Formula, Symmetry, Functional, Result
orthorhombic Ni2Pd6CuAu3Al6, No. 38, r2SCAN meta-GGA, density ρ 10.24 g/cm³; formation energy ΔEcp relative to the most competing phases 31 meV/atom; crystal binding energy relative to isolated atoms 4.49 eV per atom; density of states at the Fermi level 0.35 per eV per atom
cubic Os2FeSb(210), No. 225, r2SCAN meta-GGA, γ_surf 1.3 J/m2